SevenNet-0 (machine-learned potential) predicts that AlCuSSe (space group Cc) has a ΔEf of -0.73 eV/atom.